formula; space group; case; method; remark; result
rock-salt ScN; Fm-3m; -; TPSS; -; density of electronic states g(E) within roughly 0.2 eV on either side of the Fermi level 0.018 states/eV per atom
hafnium vanadium selenide (Hf2VSe6); -; free-standing 2D crystal, -1.2% biaxial strain in its plane; WC; -; "density of electronic states g(E) within roughly 0.2 eV on either side of the Fermi level 0.487 states/eV per atom; electron spin polarization in an energy window around E_F 74.18 %; highest spin magnetic moment among all atomic sites 1.117 μ_B"
monoclinic hafnium zirconium copper phosphide (HfZrCuP); P21/m; -; PW91; -; density of electronic states g(E) within roughly 0.2 eV on either side of the Fermi level 0.665 states/eV per atom
B2 RuSc; -; -; TPSS; -; "density of electronic states g(E) within roughly 0.2 eV on either side of the Fermi level 0.877 states/eV per atom; avg. Fermi velocity v_F 5.335 10⁵ m/s"
NiAs-type BiNi; -; -1% uniaxial strain along [0001]; LDA; -; "density of electronic states g(E) within roughly 0.2 eV on either side of the Fermi level 0.629 states/eV per atom; avg. Fermi velocity v_F 6.255 10⁵ m/s; E_strain 0.549 meV atom⁻¹; σ_uniaxial (tensile > 0) -1.147 GPa"
tetragonal Pt-Al compound PtAl2; I4/mmm; -2% biaxial strain in the (001) plane; PW91; -; "density of electronic states g(E) within roughly 0.2 eV on either side of the Fermi level 0.226 states/eV per atom; avg. Fermi velocity v_F 9.910 10⁵ m/s; E_strain 11.34 meV atom⁻¹; mean in-plane normal stress in the tension-positive convention -5.957 GPa"
tetragonal barium iron sulfide (BaFe2S4); I4/m; -1.5% uniaxial strain along [001], other dimensions held; LDA; doubtful: the average over energy may be far from the value at the Fermi level itself, and can even change the other way; density of electronic states g(E) within roughly 0.2 eV on either side of the Fermi level 0.599 states/eV per atom
δ-TiN; -; -; AM05; -; "density of electronic states g(E) within roughly 0.2 eV on either side of the Fermi level 0.389 states/eV per atom; avg. Fermi velocity v_F 7.534 10⁵ m/s"